First-principles data

amorphous InGaZnO4 (cooled at 270 K/ps), In atom (neighbours O at 2.08, 2.11, 2.14, 2.15 and 2.17 Å; nearest metal Zn at 2.84 Å; 5.93 Å from the defect) at an O vacancy holding one H (charge 0; as H on metal; the missing O was bonded to 2 In and 1 Ga; nearest metals Ga at 1.7 Å, In at 2.3 Å, In at 3.3 Å, Ga at 3.5 Å and Zn at 3.7 Å) / r2SCAN (remark: a learned potential made the glass; this form is never the stable one in HSE06) / local s spin magnetization inside the PAW sphere 0.002 electrons / p spin population ρp inside the atom's PAW sphere -0.001 electrons / d spin density integrated over the atom's PAW sphere 0.000 electrons